DFT (PBEsol) run on Mn3Si [Fm-3m], +1% uniaxial strain along [111] (remark: doubtful) finished: theoretical band-gap energy = 0.0 eV [measured: unstrained Mn3Si (Fm-3m): band gap 0 eV (metallic, no gap)]
MEAM (force field) run on Mn2Fe5Ni [P4mm] finished: bulk modulus B = 161 GPa
DFT (PBEsol) run on FeCo8 [I4/mmm] finished: magnetic moment per atom = 1.7 μB/atom
r2SCAN50 run on Cu2C2N2SeS [P3m1] finished: theoretical band-gap energy = 5.8 eV
DFT (LDA) run on Ca2LaPt2PdGe3 [Amm2] (remark: doubtful: it includes the strain energy of another functional's geometry) finished: enthalpy of formation = -0.9 eV per atom
vdW-DF3-opt2 run on Mg4PtPd2Ag [R-3m] finished: enthalpy of formation = -0.6 eV per atom
MACE-MPA-0 (machine-learned potential) run on θ-Al2O3 [C2/m], +3.6% uniaxial strain along [100] finished: ΔE vs. the undeformed cell = 7.296 meV atom⁻¹, axial stress under uniaxial loading (tensile positive) = 6.733 GPa
r2SCAN+D3(BJ)-ATM run on GeSeTe [Immm] finished: volume per atom = 30 Å³/atom
WC run on TaMo2CN2 [P3m1] finished: density of states N(E) averaged over approximately E_F ± 0.2 eV = 0.348 states/eV per atom
MACE-MPA-0 (machine-learned potential) run on BaSrMnZn2As2O2 [I4mm], +1% biaxial strain in the (001) plane finished: volume per atom = 19 Å³/atom
PET-OMat-S (machine-learned potential) run on Y5CoAg4 [P4/mmm] finished: single-crystal elastic constant C44 = 30.96 GPa, Poisson's ratio (Voigt–Reuss–Hill average) = 0.330, isotropic aggregate V_P = 3.895 km/s, polycrystalline shear wave velocity = 1.963 km/s, elastic-constant Debye temperature T_D = 230.2 K
r2SCAN+D3(BJ) run on Se [Cmme] finished: theoretical band-gap energy = 0.8 eV [measured: Se (P3121): band gap 1.89 eV (300 K)]
DFT (r2SCAN) run on B5P2NSb2 [R3m] finished: volume per atom = 13 Å³/atom
PET-OMat-S (machine-learned potential) run on Cu3Ag3In2 [R-3m], -3% biaxial strain in the (10-10) plane finished: ΔE vs. the undeformed cell = 11.33 meV atom⁻¹, average in-plane normal stress (+ tensile, − compressive) = -3.849 GPa
DFT (r2SCAN) run on ZrAuSb [Pnma] finished: enthalpy of formation = -0.5 eV per atom
DFT (r2SCAN) run on Sn4Se5Te3 [P3m1] (remark: doubtful: it includes the strain energy of another functional's geometry) finished: enthalpy of formation = -0.1 eV per atom